Computed values

Q: What does DFT (r2SCAN) give for Sc₄HfTiCo₆ (#139) (remark: doubtful)?
A: The density is 6.921 g/cm³, the mean distance to the nearest neighbour is 2.669 Å, the lattice constant a is 4.403 Å, the lattice constant c is 18.81 Å and the mean distance from the Ti site to its 8 nearest neighbours is 2.639 Å.

Q: What does DFT (r2SCAN) give for Cu2CdSnS2Se2 (C2) (+0.75% biaxial strain in the (001) plane)?
A: The energy relative to the unstrained cell is 0.681 meV/atom and the mean in-plane stress, positive in tension is 0.635 GPa.

Q: What does PET-OMat-S (machine-learned potential) give for CdSnO₃ (#167)?
A: The bulk modulus is 152 GPa.
As measured, CdSnO3 (phase not stated) has a bulk modulus of 185 GPa.

Task: estimate the DFT (r2SCAN) result for Ba3CaH4N4 (I4mm).
Answer: electron effective mass 0.34 m_e